Simulation summary

Mo₆NbW [Amm2, No. 38] | hybrid DFT (HSE06) | density of states within about 0.2 eV of the Fermi energy 0.431 states/eV per atom
Sr4SiGeO8 [F222] | SevenNet-0 (machine-learned potential) | ΔEf -2.79 eV/atom
AlZnPd₂ [P4/mmm, No. 123] | DFT (PBEsol) | C13 161.7 GPa | C33 172.2 GPa | C44 89.87 GPa | unscreened plasma energy averaged over polarisation directions 7.325 eV | Drude plasma frequency for light polarized in the basal plane 7.237 eV | intraband plasma frequency ωp (E ∥ c) 7.498 eV
Mg₂SrBa₃S₆ [Cm, No. 8] | r2SCAN+D4+SOC | calculated energy band gap 2.58 eV
Ta2Mo3C2N3 [P-6m2] | DFT (PBEsol) | incompressibility 360 GPa
AuFePd₂ [P4/mmm, No. 123] | WC | density of states within about 0.2 eV of the Fermi energy 0.691 states/eV per atom | near-EF spin polarization -57.20 % | largest single-site spin moment (m_max) 3.040 μB
Pb₄SSeTe₂ [R3̄m, No. 166] | DFT (r2SCAN) | electron effective mass m* 0.15 m0
ZnLa₂O₂ [I4/mmm, No. 139] | vdW-DF3-opt1 | average volume per atom 21.3 Å³/atom
CaSrF₄ [P4/nmm, No. 129], 2 + 2 superlattice | DFT (r2SCAN) | average volume per atom 14.8 Å³/atom
Ga₆Si₅ [R3̄c, No. 167] | hybrid DFT (HSE06) | calculated energy band gap 0.72 eV
BTaO4 [F-43m] | DFT-LDA | ΔEf -2.82 eV/atom
Zn₂Hg₂MgTe₅ [R3m, No. 160] | DFT-LDA (remark: doubtful: it includes the strain energy of another functional's geometry) | ΔEf -0.34 eV/atom
rock-salt InAs [Fm-3m] | OFR2 | calculated energy band gap 0.00 eV; vs observed: InAs (cubic, F-43m): band gap = 0.36 eV (300 K)
Mo6AgNi [Pm-3] | hybrid DFT (HSE06) | average volume per atom 14.9 Å³/atom
GaIrS [Pmn2₁, No. 31] | SOGGA | incompressibility 160 GPa
Ru₂MoNb₃ [P4/mmm, No. 123] | DFT (PBEsol) | bulk resistivity at room temperature 87.5 micro-ohm cm
Al₂Ga₃P₃N₂ [R3m, No. 160] | DFT (PBEsol) | VRH shear modulus G 53.31 GPa | modulus of elasticity (Hill average) 136.9 GPa | C11 176.1 GPa | C12 68.34 GPa | C13 57.17 GPa | C33 240.3 GPa
HfSc₂Mg [Cmmm, No. 65] | r2SCAN+D3(BJ) | density of states within about 0.4 eV of the Fermi energy 0.958 states/eV per atom
MnFeCaGe₂ [I4̄m2, No. 119] | DFT (PBEsol) | magnetization M 0.70 Bohr magnetons per atom
CdZn3SeTe3 [R3m] | r2SCAN+rVV10 (remark: doubtful: it includes the strain energy of another functional's geometry) | ΔEf -0.57 eV/atom
CuNiMo [P6̄m2, No. 187] | SCAN+rVV10 | average volume per atom 12.1 Å³/atom
CdCs₂GeS₄ [I4̄, No. 82] | hybrid DFT (HSE06) | calculated energy band gap 3.21 eV
CuIrNb₂ [P4/mmm, No. 123], on the lattice of Nb2IrPd | hybrid DFT (HSE06) | calculated energy band gap 0.00 eV
Hg₆Se₄TeS [Cm, No. 8] | Stillinger-Weber (force field) | average volume per atom 28.5 Å³/atom